Relaxed structures from a DFT study of these cases:
- In in place of one Si atom in the top plane of the Si/Ti-terminated TiSi(210) surface; axes b < c < a
- In in place of one Si atom 0.7 Å below the Si/Ti-terminated TiSi(210) surface; axes b < c < a
- In in place of one Si atom 3.4 Å below the Si/Ti-terminated TiSi(210) surface; axes b < c < a
- In in place of one Si atom 5.0 Å below the Si/Ti-terminated TiSi(210) surface; axes b < c < a

They can include metastable forms, forms that only their symmetry keeps from distorting, and reference structures, such as a clean host or a free molecule. Many lattices were held, and may come from another functional. Learned potentials proposed many of the starting structures, and made any amorphous part.

A slab (1 In, 39 Si and 40 Ti atoms), relaxed in rev-vdW-DF2 with the first 24 atoms held:
80
Lattice="10.9641 0 0 -4.5495 8.8918 0 0 0 24" pbc="T T F"
Si 2.249 3.132 5.5
Si 7.063 4.437 5.5
Si -0.026 7.578 5.5
Si 4.788 8.883 5.5
Ti 0.701 1.08 5.642
Ti 4.493 4.382 5.642
Ti -1.574 5.526 5.642
Ti 2.218 8.828 5.642
Ti 3.853 1.25 6.136
Ti 8.75 2.393 6.136
Ti 1.578 5.696 6.136
Ti 6.475 6.839 6.136
Si 6.18 2.338 6.278
Si 0.03 3.644 6.278
Si 3.905 6.785 6.278
Si -2.245 8.089 6.278
Si -0.157 1.901 7.926
Si 4.657 3.206 7.926
Si -2.432 6.347 7.926
Si 2.382 7.652 7.926
Ti 2.087 3.151 8.068
Ti 6.984 4.295 8.068
Ti -0.188 7.597 8.068
Ti 4.709 8.741 8.068
Ti 1.443 0.031 8.576
Ti 6.35 1.152 8.58
Ti -0.832 4.477 8.573
Ti 4.076 5.598 8.572
Si 3.771 1.111 8.702
Si 8.591 2.407 8.697
Si 1.496 5.559 8.695
Si 6.317 6.854 8.697
Si 8.407 0.679 10.368
Si 2.264 1.979 10.369
Si 6.135 5.124 10.361
Si -0.012 6.428 10.365
Ti -0.314 1.921 10.494
Ti 4.589 3.066 10.495
Ti -2.588 6.368 10.492
Ti 2.311 7.513 10.494
Ti 7.752 3.243 10.967
Ti 1.683 4.39 10.967
Ti 5.474 7.686 10.973
Ti -0.593 8.837 10.989
Si -0.883 4.327 11.136
Si 3.925 5.64 11.141
Si -3.158 8.77 11.144
Si 6.197 1.203 11.158
Si -2.411 5.217 12.75
Si -0.138 0.771 12.756
Si 3.754 3.877 12.753
Si 1.479 8.326 12.757
Ti 8.247 0.714 12.966
Ti 2.197 1.817 12.963
Ti 5.97 5.163 12.953
Ti -0.08 6.271 12.955
Ti -0.734 3.162 13.433
Ti 3.073 6.446 13.438
Ti -2.995 7.607 13.442
Ti 5.346 2.001 13.467
Si 7.64 3.156 13.535
Si 1.546 4.35 13.53
Si 5.375 7.599 13.547
Si -0.71 8.803 13.582
Ti -0.184 0.645 15.265
Ti 3.6 3.954 15.254
Ti -2.462 5.081 15.253
Ti 1.368 8.28 15.261
Si 1.327 2.75 15.431
Si 6.206 3.908 15.393
Si -0.962 7.168 15.443
Si 3.937 8.358 15.442
Ti 2.837 0.785 15.698
Ti 7.975 1.92 15.667
Ti 0.699 5.293 15.677
Ti 5.61 6.336 15.688
Si -0.889 3.219 16.112
Si 2.995 6.282 16.121
Si -3.215 7.605 16.116
In 5.232 1.784 16.599

A slab (1 In, 39 Si and 40 Ti atoms), relaxed in rev-vdW-DF2 with the first 24 atoms held:
80
Lattice="10.9641 0 0 -4.5495 8.8918 0 0 0 24" pbc="T T F"
Si 2.249 3.132 5.5
Si 7.063 4.437 5.5
Si -0.026 7.578 5.5
Si 4.788 8.883 5.5
Ti 0.701 1.08 5.642
Ti 4.493 4.382 5.642
Ti -1.574 5.526 5.642
Ti 2.218 8.828 5.642
Ti 3.853 1.25 6.136
Ti 8.75 2.393 6.136
Ti 1.578 5.696 6.136
Ti 6.475 6.839 6.136
Si 6.18 2.338 6.278
Si 0.03 3.644 6.278
Si 3.905 6.785 6.278
Si -2.245 8.089 6.278
Si -0.157 1.901 7.926
Si 4.657 3.206 7.926
Si -2.432 6.347 7.926
Si 2.382 7.652 7.926
Ti 2.087 3.151 8.068
Ti 6.984 4.295 8.068
Ti -0.188 7.597 8.068
Ti 4.709 8.741 8.068
Ti 1.444 0.029 8.576
Ti 6.353 1.152 8.574
Ti -0.831 4.478 8.579
Ti 4.076 5.596 8.571
Si 3.773 1.109 8.701
Si 8.592 2.41 8.698
Si 1.493 5.562 8.695
Si 6.317 6.853 8.696
Si 8.413 0.683 10.365
Si 2.266 1.977 10.362
Si 6.137 5.125 10.362
Si -0.008 6.432 10.377
Ti -0.311 1.929 10.491
Ti 4.59 3.064 10.488
Ti -2.589 6.362 10.501
Ti 2.316 7.517 10.495
Ti 7.752 3.248 10.974
Ti 1.686 4.388 10.958
Ti 5.474 7.688 10.966
Ti -0.589 8.842 10.996
Si 6.204 1.199 11.143
Si 3.926 5.642 11.14
Si -3.154 8.765 11.143
Si -0.885 4.337 11.15
Si -0.131 0.775 12.744
Si 3.765 3.875 12.745
Si -2.39 5.247 12.797
Si 1.475 8.329 12.764
Ti 2.22 1.804 12.944
Ti 5.976 5.166 12.949
Ti 8.244 0.724 12.959
Ti -0.056 6.262 12.965
Ti 5.352 2 13.439
Ti -0.727 3.159 13.432
Ti 3.069 6.445 13.441
Si 7.65 3.173 13.543
Si 1.561 4.33 13.509
Ti -3.012 7.615 13.453
Si 5.364 7.608 13.53
Si -0.707 8.748 13.612
Ti -0.218 0.666 15.246
Ti 3.615 3.905 15.254
Ti -2.484 5.085 15.307
Ti 1.408 8.413 15.275
Si 1.318 2.706 15.402
Si 6.198 3.928 15.433
Si 3.941 8.374 15.426
Ti 2.954 0.881 15.686
Ti 7.893 1.919 15.683
Ti 0.806 5.187 15.685
Ti 5.605 6.355 15.669
Si 5.266 1.855 16.109
Si -0.904 3.192 16.093
Si 3.031 6.282 16.105
Si -3.285 7.695 16.119
In -0.821 7.177 16.348

A slab (1 In, 39 Si and 40 Ti atoms), relaxed in rev-vdW-DF2 with the first 24 atoms held:
80
Lattice="10.9641 0 0 -4.5495 8.8918 0 0 0 24" pbc="T T F"
Si 2.249 3.132 5.5
Si 7.063 4.437 5.5
Si -0.026 7.578 5.5
Si 4.788 8.883 5.5
Ti 0.701 1.08 5.642
Ti 4.493 4.382 5.642
Ti -1.574 5.526 5.642
Ti 2.218 8.828 5.642
Ti 3.853 1.25 6.136
Ti 8.75 2.393 6.136
Ti 1.578 5.696 6.136
Ti 6.475 6.839 6.136
Si 6.18 2.338 6.278
Si 0.03 3.644 6.278
Si 3.905 6.785 6.278
Si -2.245 8.089 6.278
Si -0.157 1.901 7.926
Si 4.657 3.206 7.926
Si -2.432 6.347 7.926
Si 2.382 7.652 7.926
Ti 2.087 3.151 8.068
Ti 6.984 4.295 8.068
Ti -0.188 7.597 8.068
Ti 4.709 8.741 8.068
Ti 1.443 0.028 8.584
Ti 6.353 1.151 8.58
Ti -0.83 4.481 8.574
Ti 4.078 5.595 8.581
Si 3.773 1.113 8.706
Si 8.592 2.407 8.701
Si 1.499 5.561 8.699
Si 6.313 6.848 8.702
Si 8.411 0.678 10.372
Si 2.266 1.979 10.377
Si 6.162 5.127 10.407
Ti -2.573 6.409 10.405
Si -0.003 6.425 10.377
Ti -0.307 1.911 10.493
Ti 4.593 3.073 10.5
Ti 2.319 7.515 10.502
Ti 7.754 3.213 10.98
Ti 1.691 4.394 10.977
Ti 5.475 7.691 10.987
Ti -0.585 8.836 10.993
Si -0.852 4.303 11.134
Si 6.198 1.202 11.156
Si 3.93 5.636 11.153
Si -3.16 8.773 11.163
Si -0.161 0.784 12.766
Si 3.717 3.852 12.761
In -2.43 5.349 12.849
Si 1.512 8.354 12.78
Ti 8.248 0.715 12.975
Ti 2.184 1.805 12.981
Ti 5.848 5.135 13.023
Ti 0.066 6.307 12.976
Ti 5.333 2.01 13.472
Ti -0.714 3.12 13.489
Ti 3.065 6.435 13.454
Si 7.618 3.113 13.608
Si 1.547 4.324 13.566
Si 5.357 7.604 13.563
Ti -3.038 7.807 13.561
Si -0.695 8.796 13.575
Ti -0.19 0.638 15.291
Ti 3.611 3.905 15.283
Ti 1.341 8.355 15.297
Si 1.33 2.723 15.479
Si 6.19 3.911 15.509
Ti -2.474 5.056 15.503
Si -0.953 7.173 15.474
Si 3.923 8.365 15.456
Ti 2.963 0.826 15.731
Ti 0.691 5.273 15.704
Ti 5.62 6.361 15.713
Ti 7.887 1.905 15.758
Si 2.993 6.276 16.127
Si 5.256 1.826 16.15
Si -0.902 3.167 16.174
Si -3.19 7.654 16.207

A slab (1 In, 39 Si and 40 Ti atoms), relaxed in rev-vdW-DF2 with the first 24 atoms held:
80
Lattice="10.9641 0 0 -4.5495 8.8918 0 0 0 24" pbc="T T F"
Si 2.249 3.132 5.5
Si 7.063 4.437 5.5
Si -0.026 7.578 5.5
Si 4.788 8.883 5.5
Ti 0.701 1.08 5.642
Ti 4.493 4.382 5.642
Ti -1.574 5.526 5.642
Ti 2.218 8.828 5.642
Ti 3.853 1.25 6.136
Ti 8.75 2.393 6.136
Ti 1.578 5.696 6.136
Ti 6.475 6.839 6.136
Si 6.18 2.338 6.278
Si 0.03 3.644 6.278
Si 3.905 6.785 6.278
Si -2.245 8.089 6.278
Si -0.157 1.901 7.926
Si 4.657 3.206 7.926
Si -2.432 6.347 7.926
Si 2.382 7.652 7.926
Ti 2.087 3.151 8.068
Ti 6.984 4.295 8.068
Ti -0.188 7.597 8.068
Ti 4.709 8.741 8.068
Ti 4.098 5.587 8.476
Ti 1.456 0.032 8.586
Ti 6.356 1.157 8.594
Ti -0.827 4.48 8.58
Si 3.78 1.115 8.703
Si 8.596 2.413 8.713
Si 1.507 5.56 8.722
Si 6.323 6.855 8.703
Si 8.412 0.684 10.383
Si 2.276 1.974 10.375
Si 6.176 5.114 10.367
Si -0.037 6.408 10.374
Ti 2.17 7.644 10.445
Ti -0.303 1.919 10.512
Ti 4.6 3.038 10.511
Ti -2.59 6.379 10.51
Ti 7.753 3.236 11.001
Ti 1.57 4.315 11.002
Ti 5.573 7.776 10.97
Ti -0.571 8.84 10.989
Si 6.201 1.22 11.188
Si -0.925 4.317 11.157
In 3.836 5.749 11.165
Si -3.118 8.789 11.172
Si -0.132 0.767 12.787
Si 3.76 3.832 12.836
Si -2.411 5.223 12.786
Si 1.483 8.326 12.794
Ti 8.246 0.722 12.989
Ti 2.193 1.817 12.991
Ti 5.997 5.144 13.023
Ti -0.075 6.26 12.981
Ti 5.36 1.989 13.502
Ti -0.727 3.156 13.472
Ti -3.009 7.608 13.472
Si 7.648 3.158 13.582
Si 1.548 4.34 13.585
Ti 3.027 6.465 13.642
Si 5.352 7.59 13.552
Si -0.723 8.791 13.572
Ti -0.186 0.638 15.298
Ti 3.611 3.934 15.341
Ti -2.457 5.086 15.297
Ti 1.344 8.369 15.315
Si 1.331 2.728 15.481
Si 6.204 3.929 15.489
Si -0.941 7.174 15.472
Si 3.929 8.376 15.494
Ti 2.972 0.831 15.725
Ti 7.896 1.921 15.735
Ti 0.703 5.279 15.743
Ti 5.621 6.373 15.726
Si -0.906 3.196 16.145
Si -3.176 7.644 16.142
Si 5.27 1.843 16.164
Si 2.997 6.294 16.248
